First-principles data

With PBEsol+DMFT, we obtain for MnSrCs$_{2}$I$_{2}$Br$_{4}$ [I4/mmm] a largest local d moment surviving at long times in the paramagnet of 4.874 Bohr magnetons and a largest instantaneous d-electron local moment of 4.887 Bohr magnetons.
Calculations on NbRuPdCu [Pmmm] with PBEsol+DMFT yield a largest local d moment surviving at long times in the paramagnet of 0.089 Bohr magnetons, a largest instantaneous d-electron local moment of 1.721 Bohr magnetons and a m*/m$_{band}$ of 1.097.
Calculations on W2MoS6 [Cm] with PBEsol+DMFT yield a largest local d moment surviving at long times in the paramagnet of 0.000 Bohr magnetons and a largest instantaneous d-electron local moment of 1.719 Bohr magnetons.
Calculations on ZnNiSi [Imma] with PBEsol+DMFT yield a largest local d moment surviving at long times in the paramagnet of 0.039 Bohr magnetons, a largest instantaneous d-electron local moment of 0.926 Bohr magnetons and a m*/m$_{band}$ of 1.082.
With PBEsol+DMFT, we obtain for Ti$_{3}$Si [Pm$\bar{3}$m] a largest local d moment surviving at long times in the paramagnet of 0.247 Bohr magnetons, a largest instantaneous d-electron local moment of 1.657 Bohr magnetons and a m*/m$_{band}$ of 1.245.
With PBEsol+DMFT, we obtain for AuNi$_{2}$Y$_{3}$ [P4/mmm] (in the Y$_{3}$Ni$_{2}$Cu lattice) a largest local d moment surviving at long times in the paramagnet of 0.064 Bohr magnetons, a largest instantaneous d-electron local moment of 1.008 Bohr magnetons and a m*/m$_{band}$ of 1.129.
Calculations on SrTiO$_{3}$ (strontium titanium oxide) [R$\bar{3}$] with PBEsol+DMFT yield a largest local d moment surviving at long times in the paramagnet of 0.000 Bohr magnetons and a largest instantaneous d-electron local moment of 1.164 Bohr magnetons.
Calculations on CoPdNi4 [Cmmm] (+0.75% biaxial strain in the (001) plane) with PBEsol+DMFT yield a largest local d moment surviving at long times in the paramagnet of 1.663 Bohr magnetons and a largest instantaneous d-electron local moment of 1.894 Bohr magnetons.
Calculations on L12 niobium trialuminide with PBEsol+DMFT yield a largest local d moment surviving at long times in the paramagnet of 0.131 Bohr magnetons, a largest instantaneous d-electron local moment of 1.705 Bohr magnetons and a m*/m$_{band}$ of 1.070.
With PBEsol+DMFT, we obtain for Pt$_{2}$Co [Immm] a largest local d moment surviving at long times in the paramagnet of 1.419 Bohr magnetons, a largest instantaneous d-electron local moment of 1.856 Bohr magnetons and a m*/m$_{band}$ of 2.527.
With PBEsol+DMFT, we obtain for vanadium(IV) oxide(R) a largest local d moment surviving at long times in the paramagnet of 0.655 Bohr magnetons, a largest instantaneous d-electron local moment of 1.573 Bohr magnetons and a m*/m$_{band}$ of 2.021.
Calculations on PtRhFeV [Pmmm] (-0.5% strain applied along the [001] axis) with PBEsol+DMFT yield a largest local d moment surviving at long times in the paramagnet of 1.651 Bohr magnetons, a largest instantaneous d-electron local moment of 2.351 Bohr magnetons and a m*/m$_{band}$ of 2.678.
With PBEsol+DMFT, we obtain for NbHfSi [Ima2] a largest local d moment surviving at long times in the paramagnet of 0.088 Bohr magnetons, a largest instantaneous d-electron local moment of 1.740 Bohr magnetons and a m*/m$_{band}$ of 1.063.
With PBEsol+DMFT, we obtain for Ir$_{2}$Rh [P$\bar{3}$m1] a largest local d moment surviving at long times in the paramagnet of 0.104 Bohr magnetons, a largest instantaneous d-electron local moment of 1.289 Bohr magnetons and a m*/m$_{band}$ of 1.072.
With PBEsol+DMFT, we obtain for vanadium aluminium carbide MAX phase (ε$_{biax}$ = -0.5% in the (11$\bar{2}$0) plane) a largest local d moment surviving at long times in the paramagnet of 0.133 Bohr magnetons, a largest instantaneous d-electron local moment of 1.788 Bohr magnetons and a m*/m$_{band}$ of 1.213.
With PBEsol+DMFT, we obtain for Mn$_{2}$Ge [P6$_{3}$/mmc] (ε$_{biax}$ = +1% in the (0001) plane) a largest local d moment surviving at long times in the paramagnet of 3.308 Bohr magnetons and a largest instantaneous d-electron local moment of 3.515 Bohr magnetons.